DFT results

With r²SCAN+rVV10, we obtain for AlB2-type yttrium disilicide (10-10)/V3Ge(110) a work of separation (WoS) of 4.94 J m⁻², a shortest nearest-neighbour distance across the interface of 2.43 Å and a Φ(YSi2) − Φ(V3Ge) of 0.719 eV. Calculations on P63/mmc TaS2(0001) on I4/mcm Ta2Ni(110) with r²SCAN+rVV10 yield a work of separation (WoS) of 3.09 J m⁻², a shortest nearest-neighbour distance across the interface of 2.38 Å and a Φ(TaS2) − Φ(Ta2Ni) of 2.12 eV. Calculations on calcium oxide (100)/Sr4As2O(001) with r²SCAN+rVV10 yield a work of separation (WoS) of 0.650 J m⁻², a shortest nearest-neighbour distance across the interface of 2.56 Å and an interface dipole of -1.07 eV. Calculations on Hf3AlN(010)/potassium chloride (100) with r²SCAN+rVV10 (remark: this method failed a lab check: work of separation) yield a work of separation (WoS) of 0.698 J m⁻². With r²SCAN+rVV10, we obtain for Ca3BiN(100)/cesium lead fluoride (100), lattice match 2 a work of separation (WoS) of 1.61 J m⁻², a shortest nearest-neighbour distance across the interface of 2.11 Å and an interface dipole of 0.307 eV. Calculations on zirconium dodecaboride (100)/tetragonal zirconia(100), lattice match 3 with r²SCAN+rVV10 (remark: this method failed a lab check: work of separation) yield a work of separation (WoS) of 1.99 J m⁻². Calculations on aluminum diboride (10-12)/tin dioxide (110), lattice match 2 with r²SCAN+rVV10 (remark: this method failed a lab check: work of separation) yield a work of separation (WoS) of 2.04 J m⁻². Calculations on monoclinic bismuth vanadate (010)/thallium fluoride (100) with r²SCAN+rVV10 yield a work of separation (WoS) of 0.375 J m⁻², a shortest nearest-neighbour distance across the interface of 3.14 Å and an interface dipole of 0.615 eV. With r²SCAN+rVV10, we obtain for InGaAs2(001) [zincblende (100)]/LaAsTe(001) a work of separation (WoS) of 1.06 J m⁻², a shortest nearest-neighbour distance across the interface of 2.84 Å and an interface dipole of 0.567 eV. Calculations on nickel carbide (01-12)/aluminum nitride (10-10) with r²SCAN+rVV10 (remark: this method failed a lab check: work of separation) yield a work of separation (WoS) of 2.63 J m⁻². With r²SCAN+rVV10, we obtain for zirconium nitride (100)/lanthanum antimonide (100) a work of separation (WoS) of 1.33 J m⁻², a shortest nearest-neighbour distance across the interface of 2.83 Å and a Φ(ZrN) − Φ(LaSb) of -1.70 eV. Calculations on ruthenium dioxide (110)/ytterbium(110), lattice match 2 with r²SCAN+rVV10 yield a work of separation (WoS) of 5.54 J m⁻² and a shortest nearest-neighbour distance across the interface of 2.15 Å. With r²SCAN+rVV10, we obtain for PtCoO2(01-12)/copper(110), lattice match 2 a work of separation (WoS) of 2.20 J m⁻², a shortest nearest-neighbour distance across the interface of 1.97 Å and a Φ(PtCoO2) − Φ(Cu) of 0.438 eV. Calculations on sodium chloride (110)/potassium magnesium hydride (110), lattice match 3 with r²SCAN+rVV10 yield a work of separation (WoS) of 0.660 J m⁻², a shortest nearest-neighbour distance across the interface of 2.00 Å and an interface dipole of -0.889 eV. With r²SCAN+rVV10, we obtain for Nb5N6(0001)/indium arsenide (111)A (remark: this method failed a lab check: work of separation) a work of separation (WoS) of 1.56 J m⁻². With r²SCAN+rVV10, we obtain for iridium(100)/lead zirconate (001) (remark: this method failed a lab check: work of separation) a work of separation (WoS) of 1.88 J m⁻². Calculations on platinum(111)/lead fluoride (111) with r²SCAN+rVV10 (remark: this method failed a lab check: work of separation) yield a work of separation (WoS) of 0.833 J m⁻². With r²SCAN+rVV10, we obtain for barium oxide (100)/calcium monophosphide (10-10) a work of separation (WoS) of 0.900 J m⁻², a shortest nearest-neighbour distance across the interface of 2.27 Å and an interface dipole of -2.06 eV. Calculations on TmMg(100)/AlGaN2(100) [wurtzite (11-20)] with r²SCAN+rVV10 (remark: this method failed a lab check: work of separation) yield a work of separation (WoS) of 3.84 J m⁻². Calculations on Ti2AlN(0001)/xenon(111) with r²SCAN+rVV10 (remark: this method failed a lab check: work of separation) yield a work of separation (WoS) of 0.176 J m⁻². Calculations on hexagonal cadmium sulfide (10-10)/tetragonal lead titanate (100) with r²SCAN+rVV10 yield a work of separation (WoS) of 0.691 J m⁻², a shortest nearest-neighbour distance across the interface of 2.25 Å and an interface dipole of 0.912 eV. Calculations on lanthanum oxyfluoride (100)/silver aluminate (10-10) with r²SCAN+rVV10 yield a work of separation (WoS) of 0.758 J m⁻², a shortest nearest-neighbour distance across the interface of 2.25 Å and an interface dipole of -0.371 eV. With r²SCAN+rVV10, we obtain for hexagonal molybdenum disulfide (0001)/Ca2AsI(0001) a work of separation (WoS) of 0.155 J m⁻², a shortest nearest-neighbour distance across the interface of 3.71 Å and an interface dipole of 0.326 eV. With r²SCAN+rVV10, we obtain for R-3c Al2O3(0001) on R-3m Ba3P2O8(0001) a work of separation (WoS) of 1.53 J m⁻², a shortest nearest-neighbour distance across the interface of 1.86 Å and an interface dipole of 2.31 eV.